compound	symmetry	functional	result
Ni2PdS4 (nickel palladium sulfide)	Fd-3m, No. 227	DFT-HSE06	computed E_gap 0.00 eV
RbWBr6 (rubidium tungsten bromide)	C2/c, No. 15	r2SCAN+U+rVV10	total magnetic moment per atom 0.12 μB/atom
Ra(OH)Br·2H2O	P4/nmm, No. 129	DFT-HSE06	computed smallest direct gap 6.18 eV; computed fundamental gap including spin–orbit effects 5.95 eV; computed SOC-corrected minimum direct gap 5.95 eV
Rh-Pt-Al compound Rh8Pt2Al	C2/m, No. 12	DFT-r2SCAN	absorption cross section per unit volume of a small sphere in water from 400 to 700 nm 8.5 μm²/μm³; absorption cross section per unit volume of a small sphere in water from 700 to 1350 nm 1.6 μm²/μm³